Compound	Space group	System	Method	Remark	Result
Ge5Se6	C2/m, No. 12	-	DFT-HSE06	-	density of electronic states g(E) within roughly 0.4 eV on either side of the Fermi level 0.339 states/eV per atom
G-phase Al12Mn	-	-	DFT-PBEsol	-	density of electronic states g(E) within roughly 0.4 eV on either side of the Fermi level 0.304 states/eV per atom
ZrTi2Sn2S10	P3m1	N substituting for S (site 6 of 10), 1 in 30	DD-r2SCANH	-	calculated largest eigenvalue gap in the neighborhood of the Fermi level 1.124 eV; calculated HOMO-LUMO gap 1.124 eV; total magnetic moment per cell 1 μB; largest atomic spin magnetic moment 0.764 μB
Al2SbBi	I-42d, No. 122	(110)-oriented surface, 4.4 Å slab	DFT-HSE06	-	calculated direct gap Eg,dir 2.024 eV
SmOF	Pnma	(010) surface, 3.7 Å film	DFT-PBEsol	-	ionisation energy 5.1 eV
MnLaSbO6	P312, No. 149	(11-20)-oriented surface, 7.7 Å slab	vdW-DF-cx	-	ionisation energy 5.5 eV
Ti3ZrN2	Amm2, No. 38	(010)-oriented surface, 10.4 Å slab	r2SCAN+SOC	-	density of electronic states g(E) within roughly 0.2 eV on either side of the Fermi level 0.686 states/eV per atom
AlTi8C4	C2/m, No. 12	-	r2SCAN+D3(BJ)	-	density of electronic states g(E) within roughly 0.4 eV on either side of the Fermi level 0.564 states/eV per atom
Pt5Rh	P4/mmm, No. 123	(110)-oriented surface, 3.9 Å slab	r2SCAN+SOC	doubtful: it includes the strain energy of another functional's geometry	surface formation energy 2.1 J/m²
GaNi2La	R-3m, No. 166	(11-20)-oriented surface, 12.4 Å slab	MS-B86bl	-	work function φ 3.4 eV
NiPd2VGe2	P-4m2, No. 115	Vac_V×, 24 atoms per supercell, pure elements as reference	DFT-r2SCAN	-	formation energy 0.2 eV
Hf2Ge	P-62m, No. 189	Zr_Hf (11-fold site), on 1 of 18 sublattice sites	PET-MAD-S 1.6 (machine-learned potential)	-	substitution energy E_sub -0.3 eV